Task: estimate the PBEsol+U result for Cu3NbSeTe3 (R3m).
Answer: electron band mass 0.95 m₀